Computed values

## C₅H₉CdClN₂S₃ (P-1, #2), (010) face, S termination above C, H, H and H, from the bulk band edges
r²SCAN+rVV10 results
EA: 2.7 eV